Simulation summary

formula; space group; system; theory; remark; result
Nb2MoCo; P4/mmm; -; SevenNet-l3i5 (machine-learned potential); -; lowest zone-center optical phonon frequency (negative if imaginary) 50.65 cm⁻¹
Ta2Co3Au2; R-3m; (0001) surface, 6.6 Å film; PBEsol+DMFT; -; calculated energy band gap 0.00 eV
PbO2; Pnma; (001) surface, 8.5 Å film; r2SCAN; doubtful: the cells may differ in a second way, such as a distortion that only some of them made, so their differences needn't come from the stated change; valence band maximum below the vacuum level 8.26 eV
Pb6YSr; Fm-3m; -; optB88-vdW; doubtful; ΔH_mix relative to YPb3 (Pm-3m) and SrPb3 (Pm-3m) 2.443 meV atom⁻¹
Ag2CaGeF8; Cmmm; neutral Ge_Ag, calculated in a cell of 24 atoms; DD-RSH-CAM; -; "calculated HOMO-LUMO energy gap ΔEHL 4.265 eV; net spin magnetisation per cell 1 Bohr magnetons; highest spin moment of any atom 0.263 Bohr magnetons"
ZnIr2Sc3; P4/mmm; -; HSE06; doubtful; DOS within ~0.2 eV of EF 0.235 states/eV per atom
CoAg2Cu2; I4/mmm; (001) surface, 9.0 Å film; EAM (force field); -; surface energy 0.94 J/m^2
PbRu8B9; R3m; dopants close together; HSE06; doubtful: it includes the strain energy of another functional's geometry; energy of the pair relative to the two isolated defects -3.697 eV
WHfTiS6; P312; -; HSE06; -; magnetic moment 0.22 μB per atom
AlCu2Ba; -; (11-20) thin film, ~13 Å thick, indexed on the ordered crystal's axes, outermost Ba replaced by La; PBEsol; -; calculated energy band gap 0.00 eV
AlTi; R-3m; -; r2SCAN+D3(BJ)-ATM; -; average volume per atom 16.6 Å^3/atom
Ni2CaP2O8; R-3; Ba_Ca, substituted fraction x = 1/4; HSE06; doubtful: it includes the strain energy of another functional's geometry; ΔE_sub -1.00 eV
Ti4Hf3CN6; R3m; Sn_Ti (site 3 of 4), 8.33% Sn-doped; HSE06; -; DOS within ~0.4 eV of EF 0.244 states/eV per atom
InCaCsBr6(11-20) slab; P312; 7.2 Å thick film; PET-OMat-S (machine-learned potential); -; surface energy 0.09 J/m^2
Ga6YCa2(10-10) slab; P6/mmm; 12.7 Å thick film; r2SCAN; doubtful: it includes the strain energy of another functional's geometry; surface energy 1.01 J/m^2
V5Ti(110) slab; C2/m; 7.3 Å thick film; HSEsol; -; DOS within ~0.2 eV of EF 0.696 states/eV per atom
AlCr4; I4/m; -; HSE06; -; DOS within ~0.2 eV of EF 0.449 states/eV per atom
PdTeSe; P2_1/m; neutral Se_i, calculated in a cell of 48 atoms; PBEsol; -; DOS within ~0.4 eV of EF 0.481 states/eV per atom
Zr2In9; P-3; neutral In vacancy (10-fold site), 33-atom cell; mBEEF; -; DOS within ~0.4 eV of EF 0.397 states/eV per atom
Y6SbTe3S2; C2/m; neutral Y_i, 36 atoms per supercell, pure elements as reference; r2SCAN+SOC; doubtful: it includes the strain energy of another functional's geometry; energy of formation 4.23 eV
TaV2Fe3; P4/mmm; (110) surface, 9.9 Å film; r2SCAN+rVV10; -; surface energy 3.23 J/m^2
beta-Y2Si2O7; C2/m; Pd_Y, substituted fraction x = 1/6; r2SCAN; -; "net spin magnetisation per cell 1 Bohr magnetons; highest spin moment of any atom 0.647 Bohr magnetons"
NbMoS3Se; -; sheet; PBEsol; doubtful; work function φ 5.79 eV
GaAgMg2S4; I-42m; -; RS-DDH; -; median optical transition energy 8.018 eV